Simulation summary

| compound | case | method | remark | integrated IR absorption intensity per cell, polarised along the surface normal [km/mol] |
|---|---|---|---|---|
| TiN(111) slab with a full monolayer of NH at the lattice sites of the next N layer | band of the N-H stretch of hydrogen-bonded NH bonded to three Ti (2 modes per cell) at the reacting site after the step N-H* + MoO2Cl2 → N-MoO2Cl* + HCl, simulation cell of 0.9 nm² | rev-vdW-DF2 | not checked against measurements; an idealized termination; the product may have lower forms | 8.6 |